| formula | space group | theory | valence-band spin splitting Δ_v [meV] | spin-splitting coefficient α_VB [eV Å] | conduction band spin-splitting energy [meV] | conduction-band spin-splitting coefficient α [eV Å] |
|---|---|---|---|---|---|---|
| Cs2KTlCl4 | #10 | r2SCAN+SOC | 0.00 | 0.00 | 0.00 | 0.00 |
| Ra2CePdO6 | Fm-3m | r2SCAN+SOC | 0.00 | 0.00 | 0.00 | 0.00 |